Calculated properties

crystal & space group & functional & result \\
\hline
BaNiSb$_2$ & Cmcm, #63 & r2SCAN+rVV10 & Ba 5d projected DOS at the Fermi level (states/eV per Ba atom) 0.19; Ni 3d projected DOS at the Fermi level (states/eV per Ni atom) 0.42; Sb 5s projected DOS at the Fermi level (states/eV per Sb atom) 0.037; Sb 5p projected DOS at the Fermi level (states/eV per Sb atom) 0.31 \\
ScMoSi & Pnma, #62 & r²SCAN & Sc 3d projected DOS at the Fermi level (states/eV per Sc atom) 0.57; Mo 4d projected DOS at the Fermi level (states/eV per Mo atom) 0.70; Si 3p projected DOS at the Fermi level (states/eV per Si atom) 0.11 \\